First-principles data

With HSE, we obtain for melt-quenched amorphous SiO2-Y2O3 (molar ratio 79.5:20.5) (remark: a learned potential made the glass) a computed Eg (with band tails) of 5.753 eV. With HSE, we obtain for melt-quenched amorphous SiO2-Al2O3-La2O3 (molar ratio 77.3:17.2:5.5) (remark: a learned potential made the glass) a computed Eg (with band tails) of 5.887 eV. Calculations on melt-quenched amorphous Mg0.59Si0.41O1.21N0.13 with HSE (remark: a learned potential made the glass) yield a computed Eg (with band tails) of 4.387 eV. With HSE, we obtain for melt-quenched amorphous Al2O3-Ta2O5-SiO2-TiO2 (molar ratio 46:31:14.2:8.8) (remark: a learned potential made the glass) a computed Eg (with band tails) of 4.794 eV. Calculations on melt-quenched amorphous SiO2-Al2O3-Y2O3 (molar ratio 58.2:23.4:18.4) with HSE (remark: a learned potential made the glass) yield a computed Eg (with band tails) of 5.626 eV. Calculations on melt-quenched amorphous SrO-doped SiO2 (19 mol% SrO) with HSE (remark: a learned potential made the glass) yield a computed Eg (with band tails) of 5.384 eV. With HSE, we obtain for amorphous Si75Al16La9 oxide (remark: a learned potential made the glass) a computed Eg (with band tails) of 5.797 eV. With HSE, we obtain for melt-quenched amorphous Si0.61Al0.29Sc0.1O1.22N0.39 (remark: a learned potential made the glass) a computed Eg (with band tails) of 4.564 eV. With r²SCAN, we obtain for melt-quenched amorphous SiO2-Y2O3-La2O3 (molar ratio 78.8:13.3:7.9) (remark: a learned potential made the glass) a computed Eg (with band tails) of 4.571 eV. With HSE, we obtain for melt-quenched amorphous SiO2-Al2O3-Y2O3 (molar ratio 58.2:22:19.9) (remark: a learned potential made the glass) a computed Eg (with band tails) of 5.728 eV. With HSE, we obtain for amorphous Si₀.₉₄Ti₀.₀₆O₁.₁₅N₀.₅₆₇ (remark: a learned potential made the glass) a computed Eg (with band tails) of 3.443 eV. Calculations on melt-quenched amorphous Si0.79Al0.21O1.05N0.56 with HSE (remark: a learned potential made the glass) yield a computed Eg (with band tails) of 4.512 eV. Calculations on melt-quenched amorphous Si0.5La0.41Ti0.09O1.03N0.51 with r²SCAN (remark: a learned potential made the glass) yield a computed Eg (with band tails) of 2.664 eV. Calculations on melt-quenched amorphous Si0.69Ta0.21Al0.1O1.49N0.37 with HSE (remark: a learned potential made the glass) yield a computed Eg (with band tails) of 3.824 eV. With HSE, we obtain for melt-quenched amorphous Al2O3-Y2O3-SiO2 (molar ratio 42.9:25.2:31.9) (remark: a learned potential made the glass) a computed Eg (with band tails) of 5.530 eV. With r²SCAN, we obtain for amorphous Si81Ta19 oxynitride with 28% N (remark: a learned potential made the glass) a computed Eg (with band tails) of 2.614 eV.